[DFT-r2SCAN] W₂IrCo in P4/mmm, neutral Co_Ir defect, 32-atom supercell: mean outward relaxation of the nearest neighbours around the defect = -0.033 Å, maximum atomic displacement in the host lattice = 0.042 Å
[DFT-r2SCAN] YCu4Ga8 in C2/m, neutral Ga vacancy (site 3 of 4), 26-atom cell: mean outward relaxation of the nearest neighbours around the defect = -0.127 Å, maximum atomic displacement in the host lattice = 0.355 Å
[DFT-r2SCAN] MgNbRuIr in F4̄3m, neutral V_Ru defect, 32-atom supercell: mean outward relaxation of the nearest neighbours around the defect = -0.061 Å, maximum atomic displacement in the host lattice = 0.094 Å
[DFT-PBEsol] PdNiCu in I4mm, neutral Cu-on-Ni antisite, 27-atom cell: mean outward relaxation of the nearest neighbours around the defect = 0.013 Å, maximum atomic displacement in the host lattice = 0.054 Å
[DFT-r2SCAN] Hf₄CuGa in P4/mcc, neutral V_Cu defect, 24-atom supercell: mean outward relaxation of the nearest neighbours around the defect = -0.004 Å, maximum atomic displacement in the host lattice = 0.080 Å
[DFT-r2SCAN] Sc₂MoGa₅ in I4mm, neutral V_Mo defect, 32-atom supercell: mean outward relaxation of the nearest neighbours around the defect = 0.001 Å, maximum atomic displacement in the host lattice = 0.368 Å
[DFT-r2SCAN] Hf₂ZrN₂ in R3m, neutral V_Hf defect (site 1 of 2), 35-atom supercell: mean outward relaxation of the nearest neighbours around the defect = 0.059 Å, maximum atomic displacement in the host lattice = 0.091 Å
[DFT-PBEsol] Li₃VOF₅ in P1, neutral v_F defect (site 3 of 5), 30-atom supercell: mean outward relaxation of the nearest neighbours around the defect = 0.206 Å, maximum atomic displacement in the host lattice = 1.716 Å
[DFT-r2SCAN] YIr₆Ge₃Si in P6̄m2, neutral V_Ge defect, 33-atom supercell: mean outward relaxation of the nearest neighbours around the defect = -0.031 Å, maximum atomic displacement in the host lattice = 0.237 Å
[DFT-r2SCAN] MgCu6O8 in Fm-3m, neutral Mg-on-Cu antisite, 30-atom cell: mean outward relaxation of the nearest neighbours around the defect = 0.084 Å, maximum atomic displacement in the host lattice = 0.088 Å
[DFT-r2SCAN] Sc₅Rh₆Ga in Immm, neutral V_Sc defect (site 3 of 3), 24-atom supercell: mean outward relaxation of the nearest neighbours around the defect = 0.068 Å, maximum atomic displacement in the host lattice = 0.145 Å
[DFT-r2SCAN] Nb₆C₅N in P3̄1m, neutral V_C defect (site 1 of 3), 36-atom supercell: mean outward relaxation of the nearest neighbours around the defect = 0.058 Å, maximum atomic displacement in the host lattice = 0.118 Å
[r2SCAN+rVV10] W3MoS7Se in Pm, neutral W-on-S antisite (site 5 of 7), 24-atom cell: mean outward relaxation of the nearest neighbours around the defect = -0.029 Å, maximum atomic displacement in the host lattice = 0.182 Å
[DFT-r2SCAN] Ti2MoNi9 in P4/mmm, neutral Ni-on-Ti antisite, 48-atom cell: mean outward relaxation of the nearest neighbours around the defect = -0.015 Å, maximum atomic displacement in the host lattice = 0.061 Å
[DFT-r2SCAN] W3GaAl3Ge2 in C2, neutral Al vacancy (next to 3 Ga, 2 Ge and 5 W), 27-atom cell: mean outward relaxation of the nearest neighbours around the defect = -0.043 Å, maximum atomic displacement in the host lattice = 0.182 Å
[DFT-HSE06] MgCd₂ZnSe₄ in Pm, neutral V_Se defect (next to 1 Cd, 1 Mg and 2 Zn), 32-atom supercell: mean outward relaxation of the nearest neighbours around the defect = -0.033 Å, maximum atomic displacement in the host lattice = 1.061 Å